DFT results

α-cristobalite SiO2(101) with 4.9 single silanols per nm², reaction Hf-O-H* + AlMe3 → Hf-O-AlMe2* + CH4 (next cycle's ligand exchange; following O-H* + HfCl4 → O-HfCl3* + HCl and then O-HfCl3* + H2O → O-HfCl2(OH)* + HCl and then O-HfCl2(OH)* + H2O → O-HfCl(OH)2* + HCl and then O-HfCl(OH)2* + H2O → O-Hf(OH)3* + HCl; the grafted Hf is bonded to one O and one OH of the surface), 1.63 nm² cell by transition-state theory on RPBE//r²SCAN+rVV10 (remark: r2SCAN+rVV10 missed its lab check on barriers) => log10 of the reaction rate per free site in s⁻¹ from the gas at 1 Torr and 400 °C -1.8, log10(k/s⁻¹) from the adsorbed state at 100 °C 5.8, log10(k/s⁻¹) from the adsorbed state at 200 °C 7.3, log10(k/s⁻¹) from the adsorbed state at 300 °C 8.2, log10(k/s⁻¹) from the adsorbed state at 400 °C 8.9
clean W(110) surface, reaction [C2H3O2]* + Zr(NMe2)4 → NMe2* + [C2H3O2]Zr(NMe2)3* (Zr(NMe2)4 = tetrakis(dimethylamido)zirconium) at a full inhibitor layer of acetic acid (bound by AcOH → C2H3O2* + ½ H2; 7.4 per nm²), lateral cell area: 1.48 nm² by rev-vdW-DF2//r²SCAN+rVV10 (remark: not checked against measurements; from a constrained structure, not a true saddle) => E_TS − E(separated reactants) 7.02 eV, activation barrier from the adsorbed state 7.54 eV
a-TiO2 (4.1 OH/nm²), MoO2Cl2 adsorbed on a full inhibitor layer of bis(dimethylamino)dimethylsilane (bound by SiMe2(NMe2)2 + H* → SiC4H12N* + C2H7N; 2.0 per nm²), lateral cell area: 1.46 nm² by HSE06-D3(BJ)//r²SCAN+rVV10 (remark: not checked against measurements; one patch of a glass that a learned potential made) => adsorption energy for molecular (undissociated) adsorption, negative if favorable -1.27 eV
Cl occupying the oxygen site in amorphous 2:2:1 In-Ga-Zn oxide, site: O, original coordination: 3 In (2.04, 2.06, 2.07 Å), Fermi level: CBM, reference states: ½Cl2 and ½O2 by DD-PBE0 (remark: a learned potential made the glass; not checked against measurements; one site in one model) => defect formation energy, q = +1 3.08 eV, defect formation energy, q = -1 3.65 eV
gas-phase ion-pair formation e⁻ + AuMe(CO) → Au(CO)⁺ + CH3⁻ + e⁻ by r²SCAN-D4//ωB97X-D3(BJ) (remark: not checked against measurements) => thermochemical threshold at 0 K 11.33 eV
gas-phase ion-pair formation e⁻ + IrCp(SMe2) → Ir(SMe2)⁺ + Cp⁻ + e⁻ by PBE0-D3(BJ)//ωB97X-D3(BJ) (remark: not checked against measurements; a ground state's spin is unsure) => thermochemical threshold at 0 K 8.51 eV
rock-salt titanium nitride, vacancy-mediated rhenium diffusion on the titanium sublattice, path: the lowest for long-range travel by DFT (PBEsol) (remark: a rival form or path lies close; not checked against measurements) => energy barrier to migration with the cell volume changed hydrostatically by -1.5% 4.422 eV, energy barrier to migration with the cell volume changed hydrostatically by +1.5% 4.033 eV, minimum hopping barrier among orientations at ε_biaxial = -2% in the (001) plane 4.311 eV, minimum hopping barrier among orientations at ε_biaxial = +2% in the (001) plane 3.511 eV, diffusion barrier for the most favourable orientation under uniaxial [100] loading, strain -1% 4.155 eV, diffusion barrier for the most favourable orientation under uniaxial [100] loading, strain +1% 4.075 eV
gas-phase ion-pair formation e⁻ + HfCl(NMe2)2 → HfCl(NMe2)⁺ + NMe2⁻ + e⁻ by B2GP-PLYP-D3(BJ)//ωB97X-D3(BJ) (remark: not checked against measurements) => thermochemical threshold at 0 K 9.96 eV